When In5GaAl2N4Sb4 [Pm] is calculated with r²SCAN, the DOS within ~0.4 eV of EF is 0.210 states/eV per atom. We ran HSEsol+SOC on MoIrSi (molybdenum iridium silicide) [Pnma] (on the lattice of MoCoSi) and found that its DOS within ~0.4 eV of EF is 0.430 states/eV per atom. When Co₂Ni₃Si₁₀ (cobalt nickel silicide) [Immm] (+2.4% biaxial strain in the (001) plane) is calculated with r²SCAN, the DOS within ~0.4 eV of EF is 0.166 states/eV per atom and the mean in-plane normal stress in the tension-positive convention is 7.674 GPa. When Li₂MgY₃S₆ (lithium magnesium yttrium sulfide) [C2/m] (+0.75% shear strain between [001] and [010]) is calculated with GGA-PBEsol, the DOS within ~0.4 eV of EF is 0.219 states/eV per atom, the E(ε) − E(0) is 0.126 meV atom⁻¹ and the shear component of the stress tensor is 0.278 GPa.